First-principles data

CaAsP₂ in P1̄, no. 2, (010) slab by DFT (r2SCAN) -> γ_surf 0.44 J/m^2
TmZnAsO in P4/nmm, no. 129, (102) slab by DFT (r2SCAN) -> γ_surf 0.76 J/m^2
Ba3Ag3Cd8 in Immm, (010) surface by DFT (r2SCAN) -> γ_surf 0.63 J/m^2
strontium tin selenide (SrSn₃Se₄) in R3̄m, no. 166, (011̄5) slab by r²SCAN+rVV10 -> γ_surf 0.35 J/m^2
gallium titanium nitride (GaTi₃N₂) in P6₃/mmc, no. 194, (101̄1) slab by DFT (r2SCAN) -> γ_surf 1.89 J/m^2
BiSc2O2 in I4/mmm, (101) surface by DFT (r2SCAN) -> γ_surf 0.82 J/m^2
intermetallic CaNiGa₂ in Cmcm, no. 63, (130) slab, spin-restricted by DFT (r2SCAN) -> γ_surf 1.05 J/m^2
MnOs3 in P63/mmc, (0001) surface by DFT (r2SCAN) -> γ_surf 2.67 J/m^2
silver zinc gallium selenide (AgZn₂GaSe₄) in I4̄2m, no. 121, (102) slab by r²SCAN+rVV10 -> γ_surf 0.52 J/m^2
intermetallic TaRh₂ in Pnma, no. 62, (100) slab by DFT (r2SCAN) -> γ_surf 2.64 J/m^2
intermetallic LaZn₅ in P6/mmm, no. 191, (202̄1) slab by DFT (r2SCAN) -> γ_surf 1.14 J/m^2
rubidium barium fluoride (Rb₄BaF₅) in I4/m, no. 87, (210) slab by DFT (r2SCAN) -> γ_surf 0.18 J/m^2
TaCrB4 in P6/mmm, (11-24) surface by DFT (r2SCAN) -> γ_surf 2.45 J/m^2
InSb₂Se in C2/m, no. 12, (201̄) slab by r²SCAN+rVV10 -> γ_surf 0.12 J/m^2
potassium aluminum antimonide (KAlSb₄) in Pnma, no. 62, (101) slab by r²SCAN+rVV10 (remark: perhaps lowered by a distortion) -> γ_surf 0.56 J/m^2
SrMnTeO₆ in P312, no. 149, (112̄2) slab by DFT (r2SCAN) -> γ_surf 1.09 J/m^2
intermetallic NbMo₃ in Immm, no. 71, (001) slab by DFT (r2SCAN) -> γ_surf 2.92 J/m^2
lanthanum titanium oxide (La₂Ti₂O₇) in C2/m, no. 12, (110) slab by DFT (r2SCAN) -> γ_surf 0.83 J/m^2
orthorhombic perovskite CaVO₃, (021) slab by DFT (r2SCAN) (remark: perhaps lowered by a distortion) -> γ_surf 1.07 J/m^2
bismuth tungsten oxide (Bi₁₄WO₂₄) in P1, no. 1, (112̄) slab by DFT (r2SCAN) -> γ_surf 0.25 J/m^2
magnesium niobium oxide (Mg₃Nb₂O₈) in C2/m, no. 12, (010) slab by DFT (r2SCAN) -> γ_surf 0.88 J/m^2
ScTi4N5 in Immm, (105) surface by DFT (r2SCAN) -> γ_surf 1.46 J/m^2
gallium bismuth arsenide (Ga₄Bi₃As) in P4̄3m, no. 215, (110) slab by r²SCAN+rVV10 -> γ_surf 0.54 J/m^2
lanthanum zinc chromium sulfide (La₃ZnCrS₇) in P6₃, no. 173, (202̄1) slab by DFT (r2SCAN) (remark: may be polar) -> γ_surf 0.72 J/m^2